Compound & Symmetry & Case & Theory & Remark & Result \\
\hline
Sc2Fe3Si & P6_3/mmc & (10-10) surface plane, 8.5 Å film & hybrid DFT (HSE06) & doubtful: it includes the strain energy of another functional's geometry & surface energy σ 1.70 J/m² \\
CaPdNi3B & P6/mmm & C substituting for B, 1 in 6 & DFT (r2SCAN) & - & density of states within about 0.4 eV of the Fermi energy 0.502 states/eV per atom \\
Sc3Pd2 & P4/mmm & (101) surface plane, 12.8 Å film & DFT (PBEsol) & - & density of states within about 0.2 eV of the Fermi energy 1.010 states/eV per atom \\
Al4HfZr2C6 & R3m & neutral C vacancy (site 4 of 6), 52-atom cell, from the pure elements & DFT (r2SCAN) & - & formation energy 2.01 eV \\
La2PdSi3 & P6/mmm & neutral Pd-on-La antisite defect (next to 12 Si), 24-atom cell & DFT (r2SCAN) & - & average nearest-neighbor outward relaxation at the defect site -0.003 Å; largest displacement of a host atom 0.174 Å \\
Ga4BAs4Sb & R3m & - & HISS & - & computed band gap 0.00 eV \\
Ag2In2Sn & P4/mbm & - & hybrid DFT (HSE06) & doubtful: it includes the strain energy of another functional's geometry & heat of formation 0.07 eV per atom \\
Zr10Si7 & P-31m & As substituting for Si (6-fold site), 1 in 21 & BEEF-vdW & doubtful: it includes the strain energy of another functional's geometry & substitutional energy -1.06 eV \\
LaZn2GaGe & P4/nmm & neutral Ge vacancy, 40-atom cell & DFT (r2SCAN) & - & density of states within about 0.4 eV of the Fermi energy 0.257 states/eV per atom \\
Fe3Pd5 & Cmmm & - & PET-OMat-S (machine-learned potential) & - & modulus of rigidity (Hill average) 94.93 GPa; polycrystalline Young's modulus (Hill) 214.1 GPa; Poisson's ratio νH in the Hill approximation 0.128; isotropic aggregate VP 4.542 km s⁻¹; S-wave velocity of the polycrystalline material 2.967 km s⁻¹; θD from the mean sound velocity 406.9 K \\
Zn5S4Te & I-4 & (100) surface plane, 17.4 Å film & r²SCAN+D3(BJ) & - & VBM depth below vacuum 5.89 eV \\
Ni2CuAl & I-4m2 & (100) surface plane, 5.3 Å film & optB88-vdW & doubtful: it includes the strain energy of another functional's geometry & surface energy σ 2.24 J/m² \\